Calculated properties

Q: What does r2SCAN+rVV10 give for AgYBaSe3 [#63]?
A: The formation energy from the elements is -1.82 eV/atom.